DFT results

1. HgPtSeTe [P4/mmm]: optB88-vdW volume 24 Å³/atom